Ca1 Hf1 N4 Y2 (P2/m, No. 10) by DFT (r2SCAN) → number of electrons in occupied 4d states per Y atom 1.5, occupied Y 4d band center relative to the Fermi level -2.46 eV, number of electrons in occupied 5d states per Hf atom 2.0, occupied Hf 5d band center relative to the Fermi level -2.85 eV, number of electrons in occupied 2p states per N atom 4.3, occupied N 2p band center relative to the Fermi level -2.25 eV
C6H10N18O4 (P21/c) by r2SCAN+rVV10 → closest H–N contact distance 1.02 angstrom, closest O–N contact distance 1.22 angstrom, closest C–N contact distance 1.32 angstrom, N–N nearest-neighbor distance 1.32 angstrom
AlB2-type DyGa2 by DFT (r2SCAN) → interband contribution to ε2 at 0.5 eV 9.5, interband contribution to ε2 at 0.75 eV 8.4, interband contribution to ε2 at 1 eV 7.0, interband contribution to ε2 at 1.25 eV 10, interband contribution to ε2 at 1.5 eV 16, interband contribution to ε2 at 2 eV 13
LaAlGe (lanthanum aluminum germanide) (P63/mmc, No. 194) by DFT (r2SCAN) → closest Al–Ge contact distance 2.48 angstrom, closest La–Al contact distance 3.29 angstrom, closest La–Ge contact distance 3.29 angstrom